Gd2PI2 [No. 164], orbitals: Gd I P
functional: r²SCAN+rVV10
share of P p in the states at a free layer's Fermi level: 3 %